Relaxed structures from a DFT study of these cases:
- an O vacancy with added 2 H near the interface of amorphous Al2O3 on amorphous SiO2
- an O vacancy near the interface of amorphous Al2O3 on amorphous SiO2

They can include metastable forms and reference structures, such as a clean host or a free molecule. Learned potentials proposed many of the starting structures, and made any amorphous part.

A periodic cell (Al52H2O147Si35, charge -2), relaxed in HSE06:
236
Lattice="11 0 0 0 11 0 0 0 24.3453" pbc="T T T"
Al 2.371 8.71 0.076
Al 5.34 0.985 0.159
Al 2.523 2.936 0.158
Si 7.13 7.422 0.244
O 2.994 6.165 0.321
O 4.187 8.683 0.276
O 1.053 2 0.379
O 4.085 2.17 0.515
Si 8.904 5.176 0.46
Al 6.009 4.854 0.626
O 2.528 10.391 0.685
Al 1.007 0.271 0.824
Al 10.53 2.848 0.892
O 9.421 1.595 1.173
O 7.657 4.372 1.171
O 6.105 6.576 1.23
O 8.095 8.377 1.175
Al 9.849 7.795 1.252
O 9.541 6.078 1.681
O 1.909 8.056 1.654
O 5.18 0.216 1.762
O 2.627 3.677 1.789
Al 4.162 9.765 1.822
Al 2.412 6.377 1.963
O 5.434 4.094 2.066
Al 4.165 2.953 2.193
O 10.915 3.593 2.435
O 0.695 10.905 2.539
Al 8.501 1.325 2.573
O 10.559 8.586 2.581
O 5.635 8.658 2.621
Al 7.357 9.175 2.728
O 7.505 10.893 2.777
O 1.18 5.592 2.934
Al 1.343 9.22 2.917
Al 7.108 4.145 3.028
Al 5.421 6.903 3.003
O 7.082 2.31 3.135
Al 10.301 5.182 3.055
Al 1.531 3.763 3.219
O 3.129 9.82 3.25
Al 5.906 0.912 3.304
O 3.681 6.543 3.256
O 4.413 2.032 3.653
O 8.728 4.437 3.725
Al 0.336 0.921 3.94
O 9.623 1.428 3.931
O 1.638 2.085 3.94
O 6.304 5.617 3.893
O 8.278 8.299 3.883
Al 10.204 8.043 4.286
O 2.807 4.156 4.426
O 10.156 6.303 4.387
O 1.031 8.495 4.499
O 5.504 10.826 4.646
Al 3.857 10.209 4.823
Al 3.021 5.834 4.874
Al 3.141 2.362 4.996
Al 9.37 2.429 5.38
O 10.798 3.436 5.405
Al 9.098 5.242 5.425
O 0.249 10.929 5.411
O 6.028 7.825 5.511
O 2.97 0.532 5.611
Al 7.851 8.249 5.63
Al 6.191 5.994 5.711
O 3.535 8.703 5.677
O 9.757 8.609 5.911
O 4.37 5.893 5.966
O 7.926 6.434 6.017
Al 1.851 8.295 6.019
O 7.861 10.063 6.019
O 8.314 3.657 6.081
O 1.92 6.55 6.222
Al 6.389 10.981 6.24
Al 9.612 10.408 6.338
Al 1.555 0.138 6.582
O 9.466 1.231 6.643
O 6.483 1.631 6.585
O 3.444 3.011 6.649
O 10.228 5.489 6.845
O 6.033 4.566 6.908
Al 4.86 8.239 6.869
Al 7.008 3.138 7.129
Al 10.927 3.912 7.063
O 5.447 9.918 7.182
Al 4.307 4.551 7.323
O 1.57 9.507 7.328
O 1.192 1.459 7.67
O 1.475 4.203 7.747
Al 1.801 5.908 7.977
Al 9.851 6.633 8.084
O 9.949 10.471 8.121
O 6.095 7.581 8.178
Al 10.419 1.262 8.263
Al 2.495 2.786 8.254
O 10.013 3.053 8.349
O 3.494 5.781 8.447
O 3.844 8.63 8.438
O 8.788 7.982 8.467
O 0.485 6.894 8.658
O 8.57 5.563 8.83
O 7.189 3.259 8.948
O 4.228 3.456 8.89
Al 5.514 9.367 8.929
Al 7.445 6.928 9.037
Al 2.34 9.313 8.98
Al 8.865 9.574 9.176
Al 8.822 3.896 9.343
O 7.182 10.044 9.343
O 4.94 10.954 9.691
O 2.304 10.845 9.849
O 1.867 2.665 9.937
Al 5.673 3.594 9.884
O 10.712 1.015 10.12
O 1.709 5.393 10.237
Al 3.591 5.45 10.269
O 1.837 8.3 10.341
O 5.459 5.29 10.432
Al 6.518 0.352 10.459
H 5.568 8.456 10.454
Al 0.773 6.92 10.579
O 8.103 1.094 10.733
Al 1.486 1.153 10.746
O 7.498 7.004 10.848
O 9.471 9.829 10.775
O 9.604 3.975 10.879
O 10.107 7.171 10.972
Al 3.848 10.511 11.043
Si 9.505 0.387 11.095
O 5.714 2.357 11.156
Al 1.451 3.864 11.25
O 3.878 6.923 11.294
Al 5.686 7.012 11.341
O 3.244 4.091 11.688
Si 2.953 8.254 11.805
Si 8.82 7.112 11.893
O 2.958 0.762 12.036
O 5.695 10.736 11.953
O 0.838 2.247 12.161
O 7.435 3.871 12.265
Si 9.002 4.241 12.344
O 1.548 7.151 12.346
O 9.914 0.672 12.637
Si 6.259 2.872 12.617
O 0.72 4.756 12.604
O 8.959 5.776 12.806
O 5.956 7.561 12.987
O 8.463 8.257 12.992
Si 10.628 1.993 13.245
Si 3.58 3.978 13.281
H 3.26 8.344 13.294
O 9.636 3.237 13.422
O 5.18 3.801 13.416
Si 1.447 5.914 13.42
Si 5.965 0.136 13.487
O 6.71 1.589 13.508
Si 3.124 1.009 13.64
Si 7.06 8.345 13.826
O 2.988 2.599 13.938
O 2.887 5.284 13.968
O 4.524 0.403 14.171
O 6.771 9.932 14.168
O 2.02 0.155 14.449
O 0.567 6.415 14.68
O 0 1.671 14.785
O 7.209 7.701 15.312
Si 0.95 0.634 15.549
Si 10.967 6.522 16.149
O 0.168 10.386 16.171
O 9.785 5.449 16.451
O 10.345 7.988 16.454
O 1.709 1.363 16.755
Si 6.91 7.833 16.876
O 1.157 6.269 17.204
O 5.423 7.299 17.233
Si 10.688 9.328 17.278
O 7.113 9.412 17.329
O 8.206 1.175 17.636
O 1.696 3.757 17.692
O 7.794 6.718 17.651
Si 8.863 5.528 17.784
O 3.241 8.328 17.931
O 8.237 4.013 17.979
Si 1.843 2.216 18.087
O 9.456 9.936 18.112
Si 7.988 10.575 18.097
Si 1.867 5.263 18.222
O 3.43 5.691 18.224
Si 4.242 7.103 18.284
O 0.755 8.988 18.427
Si 8.06 2.518 18.607
O 3.298 1.962 18.755
O 9.785 6.078 19.005
Si 2.237 8.982 19.003
O 0.76 1.71 19.204
O 6.575 2.294 19.243
O 2.662 10.491 19.285
O 7.288 10.757 19.553
O 1.148 5.305 19.685
O 4.728 7.209 19.841
Si 3.353 0.802 19.884
O 9.1 2.44 19.866
O 4.857 0.469 20.218
Si 6.376 0.958 20.162
Si 10.709 5.768 20.298
O 2.363 8.085 20.344
Si 0.839 1.428 20.814
O 2.431 1.279 21.148
O 9.768 4.717 21.077
Si 3.699 7.512 21.074
Si 9.615 3.149 21.246
O 0.036 0.144 21.337
O 0.012 6.859 21.416
O 0.122 2.648 21.577
O 6.727 1.294 21.661
O 3.425 6.235 21.998
O 4.353 8.691 21.96
O 9.994 9.021 22.172
O 8.598 2.839 22.45
Si 10.202 10.549 22.612
Si 0.055 7.888 22.655
O 8.774 0.26 22.822
Si 7.761 1.512 22.867
O 1.569 8.371 22.956
O 2.6 4.029 23.206
Si 5.072 9.148 23.305
Si 3.513 5.343 23.357
O 5.196 10.713 23.364
O 6.459 8.319 23.465
O 5.072 4.919 23.567
O 8.021 6.238 23.898
O 10.987 10.543 24.004
O 10.508 7.385 24.08
O 6.872 1.727 24.182
O 10.013 4.207 24.254

A periodic cell (Al52H2O147Si35, charge -2), relaxed in HSE06:
236
Lattice="11 0 0 0 11 0 0 0 24.3453" pbc="T T T"
Al 2.307 8.752 0.028
Al 5.329 1.009 0.129
Al 2.486 2.928 0.135
Si 7.083 7.443 0.204
O 4.127 8.705 0.244
O 0.997 2.015 0.347
O 2.956 6.155 0.285
Si 8.848 5.189 0.433
O 4.074 2.195 0.498
Al 5.951 4.844 0.598
O 2.475 10.431 0.644
Al 0.933 0.293 0.792
Al 10.469 2.853 0.871
O 6.023 6.588 1.141
O 9.395 1.576 1.187
O 7.598 4.397 1.156
Al 9.792 7.803 1.218
O 8.029 8.373 1.179
O 1.833 8.087 1.601
O 5.16 0.238 1.742
O 9.489 6.088 1.654
O 2.581 3.664 1.764
Al 4.085 9.826 1.752
Al 2.333 6.401 1.899
O 5.374 4.152 2.08
Al 4.128 2.969 2.18
O 10.847 3.606 2.413
O 0.61 10.93 2.509
Al 8.466 1.346 2.593
O 10.474 8.601 2.558
O 5.573 8.652 2.63
Al 7.293 9.185 2.744
O 7.461 10.911 2.797
O 1.122 5.6 2.872
Al 5.336 6.877 2.855
Al 1.258 9.251 2.863
Al 7.075 4.2 3.025
Al 10.248 5.206 3.035
O 7.036 2.348 3.1
Al 1.469 3.765 3.175
O 3.61 6.553 3.176
O 3.048 9.909 3.17
Al 5.883 0.939 3.307
O 4.363 2.043 3.641
O 8.69 4.468 3.724
O 6.293 5.746 3.847
Al 0.284 0.943 3.935
O 1.584 2.1 3.91
O 8.191 8.342 3.939
O 9.57 1.458 3.967
Al 10.139 8.07 4.277
O 2.712 4.164 4.403
O 10.147 6.328 4.372
O 0.968 8.557 4.453
Al 3.768 10.382 4.703
O 5.466 10.865 4.675
Al 2.984 5.842 4.799
Al 3.087 2.428 4.999
Al 9.348 2.458 5.431
Al 9.118 5.258 5.445
O 0.218 10.975 5.425
O 10.77 3.47 5.463
O 3.5 8.858 5.545
O 2.916 0.632 5.598
Al 6.18 6.031 5.715
Al 7.866 8.282 5.718
O 4.382 5.77 5.782
O 9.731 8.659 5.91
O 7.928 6.453 5.955
O 6.053 7.845 6.013
Al 1.82 8.391 5.952
O 8.319 3.708 6.114
O 1.948 6.648 6.135
O 7.821 10.105 6.079
Al 6.372 0.076 6.298
Al 9.591 10.462 6.347
O 6.481 1.746 6.511
Al 1.521 0.226 6.611
O 9.424 1.274 6.704
O 3.487 3.054 6.669
Al 4.691 8.594 6.801
O 10.225 5.525 6.87
O 6.074 4.677 6.97
Al 10.908 3.929 7.145
Al 7.018 3.216 7.182
Al 4.338 4.617 7.282
O 1.66 9.576 7.295
O 5.403 10.097 7.342
O 1.13 1.596 7.616
O 1.496 4.304 7.73
Al 1.871 6.006 7.881
O 9.975 10.453 8.101
Al 2.49 2.884 8.231
Al 9.9 6.572 8.196
Al 10.371 1.288 8.324
O 3.582 5.961 8.268
O 3.934 8.528 8.373
O 10.062 3.092 8.499
O 8.768 7.91 8.574
O 0.552 6.873 8.679
O 7.169 3.257 8.966
O 4.147 3.734 8.992
O 8.726 5.469 9.015
Al 2.503 9.405 8.955
Al 8.832 9.594 9.127
Al 5.527 9.386 9.153
O 7.187 10.247 9.171
O 2.644 0.143 9.444
Al 7.677 6.797 9.473
Al 8.78 3.737 9.577
O 6.213 7.753 9.632
O 5.363 1.488 9.83
O 1.93 2.738 9.915
Al 5.651 3.368 10.034
Al 3.844 5.494 10.038
O 0.023 0.825 10.07
O 8.603 1.325 10.074
Al 6.926 0.696 10.201
Al 4.233 0.194 10.344
O 2.011 5.511 10.27
O 1.848 8.555 10.263
O 5.634 5.271 10.367
Al 1.023 7.08 10.53
Al 1.67 1.173 10.678
O 9.376 9.882 10.744
Si 9.677 0.427 10.94
O 10.385 7.223 11.125
Al 1.744 3.932 11.223
O 9.193 3.868 11.239
O 7.818 6.689 11.229
O 4.123 6.917 11.333
Al 5.935 6.917 11.286
O 6.239 2.955 11.641
O 6.751 0.12 11.817
O 3.129 0.68 11.778
O 3.436 3.981 11.824
O 1.023 2.146 12.15
Si 9.164 7.054 12.131
H 3.338 9.173 12.339
O 0.798 4.744 12.445
O 9.815 0.847 12.477
O 1.852 7.063 12.569
Si 3.381 7.735 12.555
O 6.093 7.928 12.742
Si 9.141 4.269 12.788
O 9.475 5.809 13.094
O 8.694 8.236 13.138
Si 10.8 1.915 13.2
Si 6.47 3.19 13.191
Si 6.408 0.284 13.352
Si 3.383 0.793 13.406
Si 3.668 3.831 13.421
O 7.683 4.175 13.469
Si 1.461 5.732 13.487
O 4.811 0.133 13.64
O 10.039 3.24 13.649
Si 7.207 8.482 13.763
O 6.773 1.759 13.926
O 3.247 2.327 13.893
O 5.203 3.983 13.853
H 3.896 7.385 13.886
O 2.761 4.977 14.148
O 7.093 10.06 14.154
O 2.357 10.937 14.332
O 0.174 1.26 14.624
O 0.566 6.298 14.688
O 7.063 7.722 15.206
Si 1.248 0.399 15.415
Si 10.949 6.433 16.143
O 0.58 10.123 16.12
O 9.764 5.373 16.445
O 10.341 7.909 16.421
O 1.866 1.295 16.603
Si 6.857 7.829 16.785
O 1.143 6.184 17.192
O 5.382 7.293 17.207
Si 10.76 9.257 17.193
O 7.107 9.397 17.251
O 8.136 1.201 17.51
O 7.769 6.721 17.539
O 1.71 3.664 17.658
Si 8.806 5.515 17.744
O 9.506 10.044 17.814
O 8.138 4.025 17.949
O 3.138 8.213 17.884
Si 8.002 10.588 17.942
Si 1.898 2.106 17.97
Si 1.856 5.171 18.199
O 3.419 5.612 18.224
Si 4.202 7.045 18.249
Si 8.005 2.507 18.522
O 0.658 8.897 18.485
O 3.338 1.871 18.68
O 9.718 6.067 18.979
Si 2.176 8.899 18.973
O 0.795 1.559 19.059
O 6.546 2.248 19.206
O 2.668 10.4 19.19
O 7.363 10.735 19.442
O 1.094 5.232 19.642
O 9.094 2.405 19.742
Si 3.374 0.701 19.797
O 4.694 7.196 19.804
O 4.881 0.348 20.128
Si 6.393 0.878 20.077
Si 10.662 5.723 20.252
O 2.325 8.044 20.335
Si 0.847 1.354 20.684
O 2.433 1.18 21.05
O 9.72 4.665 21.023
Si 3.675 7.491 21.043
Si 9.623 3.086 21.127
O 10.998 0.125 21.277
O 0.157 2.625 21.389
O 10.981 6.789 21.397
O 6.73 1.189 21.589
O 4.319 8.681 21.93
O 3.412 6.214 21.968
O 9.985 8.985 22.105
O 8.646 2.728 22.353
Si 0.023 7.846 22.611
Si 10.186 10.511 22.554
O 8.745 0.177 22.814
Si 7.755 1.447 22.792
O 1.534 8.336 22.917
O 2.546 4.017 23.179
Si 3.47 5.324 23.324
Si 5.02 9.168 23.272
O 5.12 10.734 23.345
O 6.422 8.364 23.441
O 5.021 4.874 23.539
O 7.978 6.259 23.868
O 10.979 10.517 23.946
O 6.861 1.722 24.098
O 10.459 7.388 24.05
O 9.933 4.197 24.223

A periodic cell (Al52H2O147Si35, charge +3, net moment 1 μB), relaxed in HSE06:
236
Lattice="11 0 0 0 11 0 0 0 24.3453" pbc="T T T"
Al 2.438 8.366 0.012
Al 5.429 1.025 0.075
Al 2.524 2.887 0.128
O 2.942 6.344 0.225
Si 7.153 7.434 0.302
O 4.207 8.79 0.336
O 1.05 1.967 0.355
O 4.091 2.112 0.493
Si 8.911 5.145 0.464
Al 6.038 4.877 0.603
O 2.296 10.308 0.57
Al 0.782 0.233 0.703
Al 10.545 2.817 0.871
Al 9.952 7.692 1.148
O 9.548 1.485 1.236
O 7.66 4.354 1.194
O 6.095 6.624 1.311
O 8.186 8.292 1.262
Al 3.771 10.157 1.501
O 5.194 0.187 1.697
O 9.581 6.025 1.695
O 1.994 8.006 1.681
O 2.656 3.636 1.79
O 5.448 4.053 2.019
Al 2.475 6.344 1.97
Al 4.196 2.893 2.155
O 10.944 3.568 2.434
O 10.648 8.455 2.489
O 0.635 10.868 2.481
Al 8.531 1.231 2.563
Al 1.352 9.222 2.776
O 7.545 10.771 2.804
Al 7.754 9.051 2.857
Al 7.1 4.031 3.002
O 1.281 5.559 3.012
O 7.093 2.2 3.114
Al 10.309 5.116 3.058
Al 5.526 6.688 3.061
O 3.167 9.947 3.138
Al 5.931 0.807 3.232
Al 1.553 3.702 3.195
O 3.757 6.483 3.265
O 4.394 1.971 3.648
O 6.384 8.154 3.6
O 8.711 4.396 3.692
Al 0.314 0.833 3.893
O 9.613 1.349 3.981
O 1.553 2.048 4.023
O 6.198 5.348 4.004
O 8.772 8.444 4.139
Al 10.438 7.884 4.248
O 1.123 8.512 4.364
O 2.75 4.06 4.501
O 10.252 6.165 4.477
Al 3.827 10.306 4.729
O 5.561 10.854 4.707
Al 2.964 5.775 4.805
Al 3.112 2.346 5.008
Al 7.414 8.041 5.296
Al 9.357 2.32 5.422
Al 9.037 5.112 5.367
O 0.274 10.818 5.409
O 10.581 3.562 5.511
O 2.984 0.593 5.633
O 7.812 6.345 5.745
O 3.382 8.849 5.653
Al 6.061 5.77 5.787
O 8.147 3.461 6.014
O 4.25 5.596 5.976
Al 1.589 8.437 6.031
O 7.97 9.738 6.013
O 1.886 6.659 6.155
O 5.866 7.56 6.209
Al 6.563 10.793 6.212
O 10.546 8.34 6.286
Al 9.725 10.243 6.342
Al 1.559 0.184 6.577
O 9.411 1.068 6.669
O 3.408 2.929 6.894
Al 4.536 8.458 6.895
O 6.018 4.421 7.021
O 6.722 1.283 7.141
O 9.835 5.509 7.085
Al 6.976 3.009 7.182
Al 10.713 4.021 7.16
O 5.445 9.923 7.153
Al 4.29 4.457 7.437
O 1.747 9.662 7.468
O 1.019 1.463 7.637
Al 10.207 7.134 7.564
O 1.321 4.282 7.696
Al 1.835 5.956 7.77
Al 2.128 2.757 8.148
O 10.132 10.286 8.095
Al 10.279 1.152 8.317
O 9.952 3.01 8.379
O 3.389 5.721 8.446
O 8.909 7.721 8.603
O 4.005 8.764 8.611
O 0.596 6.832 8.696
O 7.466 10.12 8.705
Al 7.134 0.876 8.94
Al 5.745 9.55 8.887
O 7.171 2.803 9.042
Al 8.991 9.427 9.096
Al 2.597 9.709 9.074
O 4.595 3.861 9.196
O 7.62 5.102 9.378
Al 7.635 6.855 9.428
Al 8.758 3.667 9.462
O 6.206 7.9 9.537
O 5.581 0.251 9.577
O 2.965 0.379 9.684
O 8.811 1.12 9.738
O 1.856 2.795 9.91
Al 6.13 4.092 10.033
O 0.158 0.649 10.15
Al 3.715 5.189 10.174
Al 0.655 6.355 10.528
O 2 9.065 10.602
O 2.521 6.557 10.66
Al 4.451 0.844 10.763
Al 1.716 1.221 10.762
O 9.314 9.766 10.76
Si 9.727 0.29 10.87
O 9.638 4.017 10.917
O 5.333 5.611 10.86
O 5.375 2.393 11.208
O 7.709 7.137 11.187
O 10.325 7.223 11.237
Al 1.286 3.862 11.307
Al 5.838 7.283 11.269
Si 2.782 7.974 11.473
O 4.37 8.268 11.591
O 3.098 4.13 11.692
O 7.307 3.776 11.916
O 3.054 0.975 12.026
H 4.931 9.726 11.98
O 5.342 10.643 12.025
O 0.738 2.369 12.187
Si 9.032 7.143 12.161
Si 8.878 4.234 12.327
O 0.847 5.338 12.29
O 9.655 0.838 12.368
Si 6.103 2.869 12.575
O 8.905 5.709 12.919
O 2.097 7.63 12.914
Si 10.465 1.981 13.191
O 6.183 7.546 13.191
O 6.66 1.559 13.34
Si 3.529 4.025 13.289
O 8.695 8.282 13.276
O 9.478 3.236 13.409
O 5.149 3.869 13.411
Si 5.869 0.158 13.532
Si 1.57 6.197 13.51
Si 3.08 1.092 13.684
H 5.423 7.308 13.737
O 2.936 2.68 13.973
O 2.894 5.338 13.986
Si 7.32 8.457 14.085
O 6.787 9.992 14.109
O 1.925 0.178 14.294
O 4.485 0.51 14.265
O 10.811 1.498 14.665
O 0.496 6.449 14.653
Si 0.865 0.575 15.479
O 7.276 7.823 15.515
O 0.162 10.318 16.134
Si 10.929 6.51 16.179
O 9.706 5.473 16.394
O 10.329 7.974 16.495
O 1.678 1.388 16.573
O 1.162 6.178 17.139
Si 6.907 7.847 17.107
O 5.42 7.239 17.233
Si 10.675 9.32 17.315
O 7.045 9.418 17.539
O 8.161 1.162 17.638
O 1.571 3.679 17.635
Si 8.854 5.484 17.788
O 7.809 6.716 17.794
O 8.196 3.992 17.901
O 3.139 8.1 17.85
Si 1.778 2.136 17.993
O 3.458 5.521 18.127
O 9.441 9.949 18.116
Si 1.873 5.162 18.168
Si 7.982 10.607 18.216
Si 4.209 6.957 18.252
O 0.754 9.002 18.447
Si 8.026 2.526 18.587
O 3.234 1.94 18.67
Si 2.277 8.939 18.915
O 2.863 10.418 18.939
O 0.697 1.497 19.038
O 9.856 5.932 18.967
O 6.541 2.342 19.222
Si 3.355 0.719 19.732
O 1.234 5.256 19.655
O 7.347 10.861 19.689
O 9.091 2.468 19.82
O 4.691 7.127 19.801
O 4.849 0.493 20.188
Si 6.341 1.049 20.189
Si 10.785 5.684 20.266
O 2.425 8.209 20.35
Si 0.772 1.235 20.658
O 2.347 0.99 20.986
Si 3.708 7.507 21.041
O 9.885 4.662 21.128
O 10.856 0.036 21.206
Si 9.701 3.087 21.197
O 0.087 6.845 21.304
O 0.207 2.533 21.42
O 6.605 1.503 21.692
O 3.361 6.221 21.941
O 4.429 8.578 22.019
O 9.896 8.883 22.145
O 8.761 2.709 22.45
Si 10.033 10.443 22.483
Si 0.04 7.816 22.571
O 8.572 0.106 22.663
Si 7.764 1.49 22.802
O 1.52 8.35 22.933
O 2.577 4.069 23.27
Si 3.484 5.384 23.309
Si 5.102 9.176 23.322
O 5.152 10.748 23.325
O 5.035 5.008 23.606
O 6.509 8.41 23.592
O 10.767 10.523 23.904
O 7.964 6.205 23.954
O 10.517 7.2 23.982
O 6.983 1.713 24.204
O 9.997 4.16 24.261

A periodic cell (Al52H2O147Si35, charge +1, net moment 1 μB), relaxed in HSE06:
236
Lattice="11 0 0 0 11 0 0 0 24.3453" pbc="T T T"
Al 2.413 8.432 0.035
Al 5.387 1.015 0.091
Al 2.537 2.923 0.13
O 2.92 6.345 0.199
Si 7.186 7.431 0.24
O 4.211 8.733 0.304
O 1.086 1.97 0.378
Si 8.954 5.173 0.425
O 4.111 2.175 0.483
Al 6.051 4.829 0.566
O 2.386 10.305 0.594
Al 0.885 0.233 0.758
Al 10.573 2.836 0.866
O 7.702 4.364 1.138
O 9.517 1.551 1.204
O 6.135 6.547 1.168
Al 9.921 7.759 1.226
O 8.173 8.325 1.22
Al 3.862 10.028 1.573
O 5.163 0.211 1.698
O 9.594 6.049 1.671
O 1.945 8.017 1.701
O 2.678 3.703 1.769
Al 2.447 6.336 1.929
O 5.488 4.097 2.045
Al 4.215 2.952 2.154
O 10.976 3.582 2.42
O 0.657 10.883 2.523
Al 8.545 1.286 2.562
O 10.615 8.509 2.593
Al 7.48 9.116 2.775
O 7.533 10.858 2.757
Al 5.497 6.81 2.898
O 5.876 8.49 2.857
Al 1.325 9.209 2.88
Al 7.168 4.111 2.974
Al 10.355 5.16 3.024
O 1.267 5.57 2.998
O 7.119 2.277 3.101
Al 5.953 0.868 3.204
Al 1.581 3.723 3.201
O 3.757 6.456 3.172
O 3.102 9.913 3.152
O 4.433 1.999 3.615
O 8.784 4.389 3.707
Al 0.341 0.883 3.934
O 6.383 5.587 3.902
O 9.626 1.375 3.975
O 1.64 2.056 3.974
O 8.491 8.432 4.029
Al 10.281 8.001 4.322
O 2.858 4.099 4.437
O 10.198 6.269 4.37
O 1.031 8.597 4.549
O 5.557 10.836 4.609
Al 3.057 5.804 4.746
Al 3.879 10.286 4.669
Al 3.183 2.354 4.984
Al 9.39 2.397 5.397
O 10.786 3.435 5.445
Al 9.165 5.158 5.376
O 3.623 8.764 5.52
O 0.25 10.91 5.484
O 3.022 0.549 5.602
Al 6.255 5.937 5.691
O 6.167 7.789 5.729
Al 7.926 8.203 5.69
O 4.401 5.877 5.893
O 8.017 6.381 6.045
Al 1.979 8.352 5.99
O 8.299 3.617 6.065
O 1.972 6.59 6.083
O 7.928 10.007 6.127
Al 6.444 10.96 6.141
O 9.836 8.367 6.186
Al 9.663 10.42 6.427
Al 1.613 0.191 6.588
O 9.468 1.231 6.707
O 6.494 1.552 6.688
O 3.483 3.003 6.709
Al 4.837 8.246 6.746
O 10.27 5.511 6.802
O 6.028 4.542 6.945
Al 7.017 3.102 7.121
Al 10.945 3.958 7.082
O 5.373 9.936 7.145
Al 4.285 4.589 7.255
O 1.808 9.573 7.376
Al 9.783 6.984 7.591
O 1.207 1.509 7.679
O 1.515 4.304 7.729
Al 1.814 6.032 7.793
O 9.981 10.475 8.197
Al 10.438 1.302 8.295
Al 2.445 2.848 8.256
O 10.058 3.096 8.382
O 3.511 5.913 8.409
O 5.909 7.356 8.447
O 0.446 7.044 8.457
O 8.599 8.1 8.482
H 5.105 6.889 8.733
O 8.616 5.633 8.759
Al 5.499 10.221 8.816
O 7.217 3.246 8.95
O 4.125 3.663 9.022
Al 7.5 6.883 9.131
Al 2.514 9.4 9.054
Al 8.771 9.691 9.211
Al 8.854 3.992 9.312
O 7.125 10.356 9.401
O 5.074 0.818 9.51
O 4.205 9.455 9.736
Al 5.697 3.55 9.846
O 2.294 10.991 9.828
O 1.822 2.768 9.951
O 10.722 1.034 10.158
Al 3.591 5.275 10.175
O 1.691 5.502 10.243
Al 0.628 6.942 10.226
O 1.902 8.256 10.375
Al 6.592 0.811 10.542
O 5.52 5.186 10.503
Al 3.948 0.025 10.713
Al 1.428 1.266 10.784
O 9.354 9.905 10.82
O 8.209 1.291 10.903
O 9.533 4.065 10.899
O 7.462 7.02 10.924
O 10.149 7.305 11.002
Si 9.542 0.442 11.186
O 5.831 2.473 11.235
O 4.03 6.894 11.182
Al 1.396 3.968 11.29
Al 5.793 6.583 11.598
O 3.198 4.15 11.739
Si 2.889 7.944 11.697
O 5.568 10.891 11.776
Si 8.865 7.181 11.938
O 2.921 0.779 11.986
O 0.839 2.366 12.192
H 3.456 9.174 12.251
Si 9.021 4.305 12.401
O 7.432 4.008 12.494
O 0.701 4.944 12.585
O 10.043 0.675 12.702
Si 6.275 2.966 12.747
O 9.028 5.852 12.825
O 1.913 7.267 12.76
O 8.434 8.301 13.007
O 5.949 7.43 13.08
Si 10.67 2.043 13.321
Si 3.53 3.948 13.341
Si 5.859 0.133 13.384
O 9.665 3.277 13.437
O 6.608 1.58 13.517
O 5.138 3.877 13.454
Si 3.049 0.953 13.621
Si 1.453 5.921 13.589
O 2.998 2.536 13.927
Si 7.046 8.323 13.871
O 6.665 9.907 13.975
O 4.429 0.279 14.092
O 2.827 5.177 14.12
O 1.903 0.122 14.368
O 0.493 6.435 14.744
O 0.05 1.763 14.852
O 7.221 7.793 15.367
Si 0.942 0.635 15.582
Si 10.902 6.543 16.233
O 0.104 10.432 16.197
O 9.697 5.489 16.466
O 10.319 8.026 16.502
O 1.833 1.313 16.718
Si 6.872 7.871 16.945
O 1.112 6.236 17.235
O 5.379 7.294 17.181
Si 10.645 9.371 17.328
O 7.044 9.447 17.395
O 8.142 1.193 17.644
O 1.653 3.708 17.653
O 7.754 6.759 17.711
Si 8.801 5.541 17.824
O 3.151 8.233 17.859
O 8.166 4.034 17.982
Si 1.853 2.176 18.071
O 9.404 9.963 18.148
Si 1.846 5.204 18.218
O 3.412 5.628 18.191
Si 4.198 7.056 18.236
Si 7.939 10.611 18.155
O 0.731 9.05 18.456
Si 8.001 2.54 18.615
O 3.284 1.991 18.801
O 9.766 6.052 19.022
Si 2.242 8.983 18.954
O 0.738 1.602 19.121
O 2.774 10.474 19.121
O 6.516 2.326 19.248
O 7.274 10.815 19.623
O 1.137 5.237 19.681
O 4.709 7.21 19.78
Si 3.345 0.768 19.864
O 9.06 2.454 19.857
Si 6.335 1.015 20.199
O 4.836 0.481 20.282
Si 10.708 5.726 20.299
O 2.386 8.149 20.332
Si 0.782 1.336 20.74
Si 3.71 7.521 21.029
O 2.355 1.12 21.113
O 9.77 4.697 21.111
Si 9.64 3.122 21.227
O 10.894 0.11 21.268
O 0.051 6.828 21.391
O 0.157 2.616 21.484
O 6.661 1.438 21.691
O 3.408 6.217 21.918
O 4.405 8.621 21.985
O 9.945 8.942 22.158
O 8.702 2.763 22.485
Si 10.092 10.491 22.547
Si 0.066 7.862 22.616
O 8.636 0.152 22.753
Si 7.764 1.499 22.85
O 1.566 8.381 22.906
O 2.539 4.083 23.242
Si 3.473 5.381 23.297
Si 5.102 9.159 23.307
O 5.169 10.731 23.333
O 6.513 8.382 23.515
O 5.006 4.933 23.591
O 8.069 6.246 23.882
O 10.85 10.541 23.954
O 10.584 7.337 24.069
O 6.932 1.733 24.211
O 10.065 4.196 24.243
